DFT results

We ran PET-OMAD-S (machine-learned potential) on ordered Hf<sub>0.5</sub>Zr<sub>0.5</sub>O<sub>2</sub> (Pmmm, #47) and found that its volume is 12.5 Å^3/atom.
We ran DFT (PBE) on AgAl (Pmmn) (-1.2% biaxial strain in the (010) plane) and found that its d<sub>max</sub> from Ag to its first coordination shell is 3.062 angstrom and its out-of-plane strain normal to (010) is 1.317 %.
We ran PET-OMAD-S (machine-learned potential) on SnCuInAg (Pm, #6) (-3% strain applied along the [001] axis) and found that its volume is 19.4 Å^3/atom.
When ordered Hf<sub>0.25</sub>Zr<sub>0.5</sub>Ti<sub>0.25</sub>O<sub>2</sub> (I-4, #82) (+3% (001) biaxial strain) is calculated with HSE06 hybrid DFT, the computed electronic band gap is 4.82 eV.
We ran r2SCAN meta-GGA on SnAuScLi (F-43m, #216) and found that its volume is 18.5 Å^3/atom.
We ran DFT (PBEsol) on Al<sub>2</sub>GaBSb<sub>4</sub> (P3m1, #156) and found that its computed electronic band gap is 0.00 eV.
When Ta<sub>2</sub>NaO<sub>5</sub> (Cmmm, #65) is calculated with MACE-MPA-0 (machine-learned potential), the Hill shear modulus is 63.65 GPa, the Young's modulus E in the Hill approximation is 170.3 GPa, the maximum zone-centre phonon frequency ω<sub>max</sub> of the modelled cell is 623.7 cm⁻¹, the polycrystalline Poisson's ratio ν (Hill average) is 0.338, the longitudinal wave speed c<sub>L</sub> in a polycrystal is 5.817 km/s and the S-wave velocity of the polycrystalline material is 2.880 km/s.
When a 2D form of AuCl (under an in-plane biaxial strain of -1%) is calculated with SCAN, the computed minimum direct band gap is 2.493 eV.
We ran DFT-LDA on Ti<sub>2</sub>WTa<sub>4</sub>C<sub>7</sub> (Cm, #8) (-1.6% (001) biaxial strain) and found that its computed electronic band gap is 0.00 eV.
When AlGaInN<sub>3</sub> (Cm, #8) (-1.5% (001) biaxial strain) is calculated with DFT (PBEsol), the reciprocal of the direction-averaged inverse hole effective mass is 0.466 m_0, the E<sub>strained</sub> − E<sub>unstrained</sub> is 5.296 meV per atom and the direction-averaged in-plane stress σ<sub>ip</sub> (positive for tension) is -4.509 GPa.
When Ga8Te3Se2S3 (P4mm) is calculated with DFT-LDA, the computed electronic band gap is 0.00 eV.
We ran mBJ on NiScAs (F-43m, #216) and found that its reciprocal of the direction-averaged inverse hole effective mass is 0.290 m_0.